Computed values

HgZn3TeSe3 (space group Pm)
functional: DFT-PBEsol
lowest zone-center optical phonon frequency (negative if imaginary): 28.73 1/cm

K3Ta2SbO9 (space group P-3m1)
functional: MACE-MPA-0 (machine-learned potential)
lowest zone-center optical phonon frequency (negative if imaginary): 142.2 1/cm

Al4NP2As (space group P-4m2)
functional: PET-OMat-S (machine-learned potential)
lowest zone-center optical phonon frequency (negative if imaginary): 86.68 1/cm
lattice thermal conductivity at 300 K, averaged over x, y and z: 18.77 W/m·K
lattice thermal conductivity perpendicular to the c axis at 300 K: 22.30 W/m·K
c-axis phonon thermal conductivity κ_ph at T = 300 K: 11.72 W/m·K
mean κ_lat of the monoisotopic crystal at T = 300 K: 18.78 W/m·K

MgCrO2 (space group P4/mmm)
functional: SOGGA
remark: not the ground state
lowest zone-center optical phonon frequency (negative if imaginary): 225.4 1/cm